First-principles data

formula, case, functional, remark, copper 2p3/2 electron binding energy below the Fermi level after calibration against a single experimental peak [eV], Cu 2p3/2 relative binding energy (substrate line set to zero) [eV]
bare Cu(111), "surface Cu atom (bonded to 9 Cu, and to N of the adsorbate; 0.2 Å above the adsorbate-free surface's top heavy atom) beside intact adsorbed HNMe2, coverage 1.14 per nm²", PBEsol ΔSCF on r²SCAN+rVV10 geometries, "its lab check passed, but had no case like this", 932.49, -0.32